r2SCAN predicts that tetragonal CuAgB2S4 (I-4, no. 82) (+2.4% isotropic strain within the (100) plane) has a volume of 15 Å³/atom.